Calculated properties

Within DFT-LDA, Nb5Al (space group Cmmm) (remark: doubtful: it includes the strain energy of another functional's geometry) is found to have a formation energy from the elements of -0.09 eV atom⁻¹.
Within PET-OMat-S+D3(BJ) (machine-learned potential), BiSeCl (space group Pnma) is found to have a formation energy from the elements of -0.79 eV atom⁻¹.
IrPdSi2 (space group Pmc21) was studied in optB88-vdW (remark: doubtful: it includes the strain energy of another functional's geometry), where its formation energy from the elements equals -0.53 eV atom⁻¹.
copper(I) tetrathiophosphate (space group Pmn21) was studied in r²SCAN, where its formation energy from the elements equals -0.39 eV atom⁻¹.
α-trizinc divanadate was studied in HSE, where its formation energy from the elements equals -2.02 eV atom⁻¹.
LaLu3O4Bi4S8 (space group I4mm) was studied in rev-vdW-DF2, where its formation energy from the elements equals -1.85 eV atom⁻¹.
Within GGA-PBEsol, Mg2Pb3S3Se2 (space group R-3m) is found to have a formation energy from the elements of -0.83 eV atom⁻¹.
Within GGA-PBEsol, Y3Ag2In (space group P4/mmm) is found to have a formation energy from the elements of -0.42 eV atom⁻¹.
CsScCdCl6 (space group P312) was studied in HSE, where its formation energy from the elements equals -1.97 eV atom⁻¹.
Within HSE, Sc2HfGe2 (space group P4/mbm) (remark: doubtful: it includes the strain energy of another functional's geometry) is found to have a formation energy from the elements of -0.79 eV atom⁻¹.
TaNbW2Mo4 (space group P2/m) was studied in HSE, where its formation energy from the elements equals -0.08 eV atom⁻¹.
Within PET-OMat-S (machine-learned potential), Hf2ZrNbN3 (space group R3m) is found to have a formation energy from the elements of -1.31 eV atom⁻¹.
RbLiSnCl6 (space group P312) was studied in r²SCAN, where its formation energy from the elements equals -1.63 eV atom⁻¹.
Zn2Ge3O8 (space group C2/m) was studied in MACE-MPA-0 (machine-learned potential), where its formation energy from the elements equals -1.72 eV atom⁻¹.
Sc5Pt4Sn (space group P4/mmm) was studied in r²SCAN, where its formation energy from the elements equals -1.17 eV atom⁻¹.
Within GGA-PBEsol, triplatinum tetroxide (space group Pm-3n) is found to have a formation energy from the elements of -0.55 eV atom⁻¹. In experiments on Pt3O4 (phase not stated), the formation enthalpy is -39 kcal/mol (298 K).